RPA+rSE@PBEsol//r2SCAN+rVV10 gives TiCl4 on AlN(0001) where each top Al atom carries either NH2 (three in four) or NH3 (one in four) (molecularly adsorbed at 1.00 per nm²) (remark: not checked against measurements; the slab has an unscreened polarization field) an adsorption energy (negative if bound) of -0.51 eV.

r²SCAN predicts that an O atom (bonded to 2 In and 2 Ga; 2.74 Å from the defect) at interstitial H (charge +1; as a hydroxyl; nearest metals Ga at 2.4 Å, In at 2.6 Å, In at 2.9 Å, Zn at 3.0 Å and Ga at 3.1 Å) in amorphous indium gallium zinc oxide with an atomic ratio of In:Ga:Zn = 2:3:1 (remark: not checked against measurements; a learned potential made the glass; includes a lasting rearrangement of the glass; without the cell's charged background, about 0.2 eV higher per unit of positive charge; with the core hole its sign may differ) has a ΔE_B(O 1s, initial state) with respect to the pristine-film O average of 0.30 eV and an initial-state O 1s core-level binding energy shift relative to the same atom in the defect-free structure of -0.01 eV.